First-principles data

Q: What does r²SCAN give for C on Be's site in wurtzite BeO in P63mc (charge -4, C relaxed off the site, like an interstitial beside a vacancy)?
A: The distance r(C–Be) to the 4th nearest Be (counting atoms neighbouring C or its site before relaxation) is 1.72 angstrom, the stretching constant k(C–Be) for the 4th nearest Be among atoms neighboring C or its starting site is 8.3 eV/Å², the distance r(C–O) to the 2nd nearest of the O atoms adjacent to C or to its site before relaxation is 2.81 angstrom, the k$_{stretch}$(C–O) for the 2nd nearest O neighbouring C or its starting site is 3.1 eV/Å², the C···O contact distance for the 3rd to 4th closest of the O atoms adjacent to C or to its site before relaxation is 3.04 angstrom and the k$_{stretch}$(C–O) for the 3rd–4th closest O to C among those adjacent to it or to its initial site is 0.1 eV/Å².